Calculated properties

MnNi2 (P2_1/m), under uniaxial strain of +1.5% in the [100] direction; r²SCAN (remark: doubtful: the cells may be in different spin or electronic states, so their differences needn't come from the stated change); magnetic moment: 0.05 μB per atom
ZrPtS4 (P2/m); evGW0@r2SCAN; calculated band gap: 1.70 eV
Os6BSi2 (P-62m); HSE (remark: without LO-TO splitting); highest zone-center phonon: 675 cm⁻¹
TaAu3 (Fm-3m); r2SCAN+SOC; calculated band gap: 0.00 eV
Mn3FeCo4 (P4/mmm); HSE; density of states within about 0.2 eV of the Fermi level: 0.532 states/eV per atom; spin polarisation near the Fermi level: -55.18 %; largest spin moment on one atom: 3.478 μB
gamma-Nb4N3 (I4/mmm); MS-B86bl; volume: 11.8 Å³ per atom
CoCu15 (P-6m2); HSE; density of states within about 0.4 eV of the Fermi level: 0.254 states/eV per atom; spin polarisation near the Fermi level: -3.85 %; largest spin moment on one atom: 2.084 μB
SrPdAuAsSb (P4/nmm); optB88-vdW; density of states within about 0.2 eV of the Fermi level: 0.361 states/eV per atom
δ-Ni2Si, biaxial ε_∥ = -0.75%, (100) plane; HSE; calculated band gap: 0.00 eV; vs experimental value: unstrained Ni2Si (Pnma): band gap 0 eV (metallic, no gap)
Cs2CrOBr5 (I4mm); HSE (remark: doubtful: it includes the strain energy of another functional's geometry); formation energy: -1.35 eV per atom
W3MoS8 (P-6m2); PBEsol+DMFT; largest lasting moment of a d shell in the paramagnet: 0.056 μB; largest instantaneous moment of a d shell: 1.726 μB
Nb2SnSSe5 (P3m1); r2SCAN+D3(BJ); density of states within about 0.2 eV of the Fermi level: 0.509 states/eV per atom